Simulation summary

monoclinic GeTiO4 (P2/c, no. 13) was studied in DFT (r2SCAN), where its mean distance between the titanium site and the 6 closest atoms equals 1.965 angstrom. Within DFT (PBEsol), orthorhombic AlNa2I3 (Immm, no. 71) (remark: doubtful: it relaxed to a cell whose proportions differ from the given one's by over 8%) is found to have a mean atomic volume of 33 Å3/atom. cubic V4TiZr (F-43m, no. 216) was studied in PET-OMat-S (machine-learned potential), where its elastic stiffness coefficient c11 equals 104.0 GPa, its elastic stiffness coefficient c12 equals 125.9 GPa and its elastic stiffness coefficient c44 equals 3.25 GPa. When unstrained ScB2 (P6/mmm) is measured, the band gap is 0 eV (a metal, no gap). AlB2-type ScB2 (P6/mmm, no. 191) (biaxially strained by +0.8% in the (0001) plane) was studied in HSE12s, where its calculated E_gap equals 0.0 eV.